r²SCAN gives Bi1 O3 Tl1 in No. 57 (remark: without LO-TO splitting) a highest zone-center phonon of 702 cm⁻¹.
Stillinger-Weber (force field) gives wurtzite gallium(III) nitride in No. 186 (+1.2% uniaxial strain along [1-100]) a lowest optical phonon at the zone centre (negative if imaginary) of 171.0 cm⁻¹.
PBEsol gives Al2 In3 N4 Sb1 in No. 8 a formation energy of -0.19 eV per atom.
B3PW91 predicts that ordered HgS0.5Se0.5 in No. 156 (-1.2% biaxial strain in the (0001) plane) has a calculated band gap of 0.41 eV.
HSE06@PBE predicts that Sn2ZnO3 in C2/m (+2% biaxial strain in the (001) plane) has a calculated band gap of 1.93 eV.
PW91 gives Au3 Co3 Sn2 in No. 187 (-1.5% biaxial strain in the (0001) plane) a magnetic moment of 0.41 μB per atom.
PBEsol gives CuAl2-type CrSb2 in I4/mcm (no spin) a density of states within about 0.4 eV of the Fermi level of 1.084 states/eV per atom and an energy relative to the ferromagnetic start of 143.3 meV per Cr atom.
HSE06@PBE predicts that B1 C2 P1 in No. 25 has a calculated band gap of 0.98 eV.